First-principles data

A (010) slab of FeNiB2 [P21/m, monoclinic] (film 10.6 angstroms in thickness) was studied in GGA-PBEsol, where its WF equals 5.35 eV.
The (110) surface of Ti2HfCN2 [I4/mmm] (6.6 Å film) was studied in revPBE (remark: doubtful: it includes the strain energy of another functional's geometry), where its γ_surf equals 1.17 J m⁻².
Within GGA-PBEsol, a (001) slab of AuO2 [I41/amd, tetragonal] (film 4.7 angstroms in thickness) is found to have a WF of 6.69 eV.
A neutral Ti vacancy in ZrTiN2 [P4/mmm] (32-atom cell) was studied in LDA, where its average outward breathing displacement of the defect's nearest neighbours equals 0.122 Å and its displacement d_max of the most displaced host atom equals 0.128 Å.